Calculated properties

When Cs$_3$Ag$_2$LaF$_9$ (P-3m1) is calculated with r2SCAN, the per-atom electron population of the occupied La(4f) states is 0.2, the mean energy of the filled lanthanum 4f states measured from the Fermi level is -3.84 eV, the per-atom electron population of the occupied F(2p) states is 5.7 and the mean energy of the filled fluorine 2p states measured from the Fermi level is -3.88 eV.
When La$_2$Pd$_5$Zn$_3$ (Ibam) is calculated with r2SCAN, the ε$_2$^inter(3 eV) is 13 and the ε$_2$^inter(5 eV) is 6.6.
We ran r2SCAN on SrGeN$_2$ (I-42d) and found that its energy spacing of the two uppermost valence bands is 0.34 eV.
When Y$_2$NiCu$_3$Al$_4$ (P-4m2) is calculated with r2SCAN, the free-carrier plasma energy without interband screening is 5.37 eV, the smallest principal Drude plasma energy ħω_p is 4.72 eV, the lowest plasmon energy is 14.18 eV, the Q$_{LSP}$ (−ε′/ε″) at 633 nm is 0.97, the solar absorptance α$_s$ (opaque) is 34 % and the VLT (10 nm film) is 45 %.